DFT results

An ordered monolayer of the phosphonic acid C18H39O3P (R-PO(OH)2 → RPO3H* + H*, R = octadecyl, H* on a surface anion) on unfunctionalized AlN(10-10) (2.59 molecules/nm², 2 per cell) was studied in rev-vdW-DF2 (remark: this kind of calculation missed its lab check; protons moved, so the layer isn't quite the equation's product), where its SAM thickness (uncoated surface's top atom to molecules' top atom, H atoms excluded) equals 13.5 Å.